{"formula": "single Pd_Si substitutional defect in the first atomic layer of tetragonal MoSi2(110) with mixed Mo/Si termination", "xc": "BEEF-vdW on rescaled rev-vdW-DF2 geometries", "remark": "the same calculation in rev-vdW-DF2 missed its lab check on pure metals", "substitutional energy of Pd at the Si site (μ_Pd and μ_Si from the pure solids) [eV]": -0.34, "E_seg (vs. equivalent site 4.5 Å deep, negative when this site is preferred) [eV]": -2.77}